Simulation summary

Within r²SCAN, Mn at the (10-11)[1-210] symmetric tilt boundary in hexagonal close-packed Ru (substitutional solute on the Ru site, 7.6 atoms nm⁻²) is found to have a shortest Mn-Ru contact of 2.48 Å, a shortest Mn-Mn contact of 2.70 Å, a Bader charge on the manganese solute of 0.62 e and a grain boundary expansion relative to the clean boundary, measured along the boundary normal of -0.09 Å.